{"compound": "LaPt2ZnSi", "space_group": "P4/nmm", "method": "DFT-LDA", "electronic density of states near the Fermi level (within about 0.2 eV) [states/eV per atom]": 0.745}
{"compound": "MgPbSnSe3 (11-20) surface", "space_group": "P3m1", "system": "8.3 Å thick layer", "method": "mTASK", "IP [eV]": 4.83}
{"compound": "RuRh2Ga3", "space_group": "P-3m1", "system": "neutral missing rhodium atom (V_{Rh}) (site 3 of 3), 36-atom supercell, elemental reference states", "method": "PET-MAD-S 1.6 (machine-learned potential)", "energy of formation [eV]": 1.65}
{"compound": "Y3CuAl3Si2", "space_group": "P31m", "system": "Cd substituting for Al, 1 in 9", "method": "r2SCAN meta-GGA", "a [angstrom]": 6.931, "unit-cell edge length c [angstrom]": 4.186, "average distance from the dopant site to its 6 nearest neighbors [angstrom]": 2.801, "change in average atomic volume [%]": 0.929}
{"compound": "MoRh7", "space_group": "Fm-3m", "system": "neutral molybdenum antisite on the rhodium site (Mo_{Rh}) (next to 2 Mo and 10 Rh), supercell of 32 atoms, under rhodium-rich conditions", "method": "PET-OMAD-S (machine-learned potential)", "energy of formation [eV]": 0.54}
{"compound": "Mg3Y2Sc", "space_group": "P4/mmm", "method": "DFT-LDA", "remark": "doubtful: it includes the strain energy of another functional's geometry", "E_form [eV atom⁻¹]": -0.04}
{"compound": "Hg4TeSO8", "space_group": "P2", "system": "sheet, 2 layers", "method": "HSE06@PBE", "calculated minimum direct energy gap [eV]": 3.072}
{"compound": "CrGe2F6", "space_group": "P-1", "system": "two-dimensional crystal, 2-layer stack", "method": "r2SCAN+rVV10", "remark": "doubtful", "average electron effective mass [m_e]": 1.99}
{"compound": "Fe3Al2Si3", "space_group": "P-1", "system": "palladium substituting for aluminum (Pd_{Al}) (13-fold site), 1 out of 8", "method": "HSE06 hybrid DFT", "remark": "doubtful: it includes the strain energy of another functional's geometry", "ΔE_sub [eV]": 1.58}
{"compound": "InB5N4As2", "space_group": "Cm", "system": "neutral missing boron atom (V_{B}) (site 2 of 5), 36-atom supercell, elemental reference states", "method": "HSE06 hybrid DFT", "remark": "doubtful: it includes the strain energy of another functional's geometry", "energy of formation [eV]": -0.80}
{"compound": "MgZn2O3", "space_group": "Pm", "system": "aluminum substituting for zinc (Al_{Zn}) (site 4 of 4), 1 out of 16", "method": "r2SCAN meta-GGA", "a [angstrom]": 5.557, "lattice constant b [angstrom]": 3.231, "unit-cell edge length c [angstrom]": 7.886, "average distance from the dopant site to its 4 nearest neighbors [angstrom]": 1.792, "change in average atomic volume [%]": 0.002}
{"compound": "Ti6IrGe2", "space_group": "P-62m", "system": "neutral missing germanium atom (V_{Ge}), calculated in a cell of 27 atoms", "method": "PBEsol+DMFT", "largest paramagnetic-state d-shell local moment at long times [μB]": 0.252, "highest instantaneous on-site magnetic moment of the d electrons [μB]": 1.679}
{"compound": "La6GaSb2 (10-10) surface", "space_group": "P-62m", "system": "7.4 Å thick layer", "method": "r2SCAN+D3(BJ)-ATM+SOC", "calculated bandgap energy [eV]": 0.00}
{"compound": "Mg2Cu3P", "space_group": "P63/mmc", "system": "Ag substituting for Mg, 1 in 12", "method": "HSE06 hybrid DFT", "remark": "doubtful: it includes the strain energy of another functional's geometry", "ΔE_sub [eV]": 0.31}
{"compound": "Ti4TaV3Si8", "space_group": "Pmm2", "system": "neutral vanadium antisite on the titanium site (site 4 of 4), calculated in a cell of 32 atoms", "method": "DFT (PBEsol)", "electronic density of states near the Fermi level (within about 0.4 eV) [states/eV per atom]": 0.643}
{"compound": "InGaSb2", "space_group": "Pmc21", "method": "HSE06 hybrid DFT", "calculated minimum direct energy gap [eV]": 0.362, "hole effective mass mh* harmonically averaged over directions [m_e]": 0.063, "observed": "Ga0.5In0.5Sb (alloy, F-43m): band gap = 0.43 eV, hole mass = 0.28 m_e (polycrystal, 1.8e+19 carriers per cm³, 300 K, p-type, infrared reflectivity)"}